Computed values

Sn2GeS2Se4 [P3m1], neutral F interstitial, 36-atom cell, from the pure elements / r2SCAN+D3(BJ) (remark: doubtful: the cells may differ in a second way, such as a distortion that only some of them made, so their differences needn't come from the stated change) / formation energy E_f -2.44 eV
NbW3Se4Te4 [P3m1], neutral W antisite on the Se site (site 2 of 4), vs. pure elements, 36 atoms/cell / BEEF-vdW (remark: doubtful: it includes the strain energy of another functional's geometry) / formation energy E_f 4.89 eV
rock-salt InAs [Fm-3m], neutral As vacancy, 32-atom cell, As-rich / r²SCAN (remark: doubtful) / formation energy E_f -0.11 eV
ordered Si0.5Sn0.5 [Imm2], neutral Si-site vacancy (site 1 of 5), Sn-rich environment, 30 atoms per supercell / vdW-DF3-opt2 (remark: doubtful: it includes the strain energy of another functional's geometry) / formation energy E_f 1.79 eV
Cd7Se5Te2 [I-4m2], neutral Cd-on-Te antisite, 28-atom cell, from the pure elements / LDA (remark: doubtful: it includes the strain energy of another functional's geometry) / formation energy E_f 2.84 eV
NbRhCo4 [F-43m], neutral interstitial H atom, vs. pure elements, 24 atoms/cell / rev-vdW-DF2 (remark: doubtful: it includes the strain energy of another functional's geometry) / formation energy E_f 0.36 eV
In3Ga2P2Sb3 [C2], neutral Ga-site vacancy, vs. pure elements, 30 atoms/cell / LDA (remark: doubtful: it includes the strain energy of another functional's geometry) / formation energy E_f 2.89 eV
ordered WS0.5Se1.5 [Imm2], neutral W self-interstitial, vs. pure elements, 24 atoms/cell / OFR2 (remark: doubtful: it includes the strain energy of another functional's geometry) / formation energy E_f 4.49 eV